{"compound": "tetragonal Li2SrNbF8", "space_group": "I-4", "method": "r²SCAN", "shortest Li–F distance [Å]": 1.90, "shortest Nb–F distance [Å]": 2.09, "shortest Sr–F distance [Å]": 2.43}
{"compound": "tetragonal Sc3Rh2Au", "space_group": "P4/mmm", "method": "r²SCAN", "shortest Sc–Rh distance [Å]": 2.78, "shortest Sc–Au distance [Å]": 2.93}
{"compound": "C8H16", "space_group": "P21/c", "method": "r²SCAN+rVV10", "shortest C–H distance [Å]": 1.09}
{"compound": "NbPt8Al2", "space_group": "C2/m", "method": "r²SCAN", "shortest Pt–Al distance [Å]": 2.55, "shortest Nb–Pt distance [Å]": 2.69}
{"compound": "trigonal NaCuIrBr6", "space_group": "P-31c", "method": "r²SCAN+rVV10", "shortest Ir–Br distance [Å]": 2.48, "shortest Cu–Br distance [Å]": 2.57, "shortest Na–Br distance [Å]": 2.91}
{"compound": "Li2EuMg2Ge2", "space_group": "R-3m", "method": "r²SCAN", "shortest Li–Ge distance [Å]": 2.60, "shortest Mg–Ge distance [Å]": 2.81, "shortest Eu–Mg distance [Å]": 3.31}
{"compound": "monoclinic BaGa2As2", "space_group": "P2/m", "method": "r²SCAN+rVV10", "minimum Ga–Ga interatomic distance [Å]": 2.40, "shortest Ga–As distance [Å]": 2.50, "shortest Ba–As distance [Å]": 3.19}
{"compound": "monoclinic Na2PbOsO6", "space_group": "C2/m", "method": "r²SCAN", "shortest Os–O distance [Å]": 1.85, "shortest Na–O distance [Å]": 2.32, "shortest Pb–O distance [Å]": 2.43}
{"compound": "NaCa2ReN4", "space_group": "Pmn21", "method": "r²SCAN", "shortest Re–N distance [Å]": 1.79, "shortest Ca–N distance [Å]": 2.26, "shortest Na–N distance [Å]": 2.30}
{"compound": "rhombohedral Li8Hg2In", "space_group": "R-3m", "method": "r²SCAN", "shortest Li–Hg distance [Å]": 2.76, "minimum Li–Li interatomic distance [Å]": 2.78, "shortest Li–In distance [Å]": 2.86}
{"compound": "tetragonal Tb2Mn3Si5", "space_group": "P4/mnc", "method": "r²SCAN", "shortest Mn–Si distance [Å]": 2.39, "shortest Tb–Si distance [Å]": 2.80}
{"compound": "Bi2O2S", "space_group": "C2/c", "method": "r²SCAN", "shortest Bi–O distance [Å]": 2.16, "shortest Bi–S distance [Å]": 2.80}
{"compound": "monoclinic CeYCl5", "space_group": "P21/m", "method": "r²SCAN+U", "shortest Y–Cl distance [Å]": 2.73, "shortest Ce–Cl distance [Å]": 2.87}
{"compound": "rhombohedral TiNb3Fe8", "space_group": "R3m", "method": "r²SCAN", "minimum Fe–Fe interatomic distance [Å]": 2.42, "shortest Nb–Fe distance [Å]": 2.84, "shortest Ti–Fe distance [Å]": 2.84}
{"compound": "hexagonal Y3AuC2", "space_group": "P63/mmc", "method": "r²SCAN", "shortest Y–C distance [Å]": 2.41, "shortest Y–Au distance [Å]": 3.12}
{"compound": "Sr4Mg3Pd2", "space_group": "C2/m", "method": "r²SCAN", "shortest Mg–Pd distance [Å]": 2.74, "shortest Sr–Pd distance [Å]": 3.16}